According to r²SCAN, Hf3Ru4In (R-3m) has an adsorption energy of H2O calculated with the r²SCAN functional of -0.79 eV, an adsorption energy of NH3 calculated with the r²SCAN functional of -0.95 eV and an adsorption energy of H2O relative to that of NH3 at the r²SCAN level of 0.16 eV.
At the r²SCAN level, a neutral Bi vacancy in AuBi2 (Pa-3) shows a M_tot(with vacancy) − M_tot(pristine) of 0.00 Bohr magnetons.
According to HSEsol, Sr2F5 (C2/m) has a calculated lowest direct bandgap of 5.60 eV, a density ρ of 3.85 g/cm3 and an energy relative to the most stable decomposition products of 42 meV atom⁻¹.
According to B3LYP, Zn15SiO16 (Cm) has a net magnetization of 0.0 Bohr magnetons per atom.
At the r²SCAN level, GaSn2Bi(001) (I-42d) (remark: on the GaBi side of (001), O next to Ga, H to Ga and Sn) shows a kinetic barrier to dissociation of surface-bound H2O with the r2SCAN meta-GGA of 1.08 eV, a r2SCAN H2O(g) dissociative chemisorption barrier of 0.67 eV, a r2SCAN dissociative adsorption energy of H2O (adjacent fragments) of -0.23 eV and an energy of the H2O dissociation transition state with the r2SCAN functional of 0.666 eV.
According to r2SCAN+rVV10, CaPdPb(101) (Pnma) has a work function φ of 3.2 eV.
At the PBEsol level, Cr3N (P6322) shows a mean atomic volume of 10 Å3/atom.
According to RPBE, the (001) surface of MgPdIn3 (C2/m) (remark: on (001), next to In and Mg) has a RPBE energy of N2 fragments coadsorbed on neighboring sites of 1.75 eV.
At the r2SCAN+rVV10 level, C2N2 (Pbca) (remark: no self-trapped carrier was found) shows an energy gain upon hole self-trapping of 0.00 eV.
According to the study of adsorption in BEEF-vdW (on RPBE's structures), Ti2CN(001) (P4/mmm) has a BEEF-vdW ensemble uncertainty in the Cl adsorption energy of 0.20 eV.
At the r²SCAN level, Y3InO6 (Ia-3) shows an area-weighted mean surface energy from the Wulff construction of 1.009 J/m², a surface area fraction of the dominant form on the equilibrium crystal shape of 100 %, a flatness of the Wulff construction of 1, a Wulff shape elongation of 1, a particle sphericity from the Wulff construction of 0.85 and a formation energy of a 5 nm nanoparticle of -3.207 eV atom⁻¹.
At the r2SCAN+rVV10 level, Ca2PbO4(111) (Pbam) shows an electron affinity χ from a semilocal functional of 3.47 eV and an ionization potential (semilocal DFT) of 5.42 eV.
At the r²SCAN level, normal spinel Mg2SnO4 shows a formation energy of -2.5 eV atom⁻¹.
According to a fit to the RPA's screening (on r2SCAN's bands), Ca2BeN2 (P21/c) has an inverse screening radius of 1.32 Å⁻¹.
According to PBEsol, Cr3Si-type Nb3Pt(211) has a work function φ of 4.1 eV.
At the r²SCAN level, the (10-17) surface of Y2AgS (R-3m) shows a work function φ of 3.1 eV.
According to r²SCAN, HfNb6Mo2(010) (C2/m) (remark: on (010), with the saddle 0.71 eV below the gas) has a r2SCAN H2O(g) dissociative chemisorption barrier of 0.00 eV.
According to r²SCAN, MoIr2(010) (Pnma) has a work function φ of 5.1 eV.
According to r²SCAN, NbPd2Pt(001) (I4/mmm) has a surface energy γ of 2.1 J/m².
According to r2SCAN+U, Cs2MnF6 (Fm-3m) has a density ρ of 4.03 g/cm3 and an energy relative to the most stable decomposition products of -63 meV atom⁻¹. As measured, Cs2MnF6 (Fm-3m) has a density of 4.068 g/cm³ (K2PtCl6 type, X-ray density).
At the r2SCAN+rVV10 level, In2SnSe4 (Pnma) shows a formation energy of -0.6 eV atom⁻¹.
According to r2SCAN+rVV10, NdSmTe3(001) (Pnma) has a surface energy γ of 0.7 J/m².
At the r2SCAN+rVV10 level, Y4Cu2AuSb8 (I-42m) shows a formation energy of -0.7 eV atom⁻¹.
At the r2SCAN+U level, a neutral oxygen vacancy in K2Fe4O7 (P-31m) shows a M_tot(with vacancy) − M_tot(pristine) of 0.00 Bohr magnetons.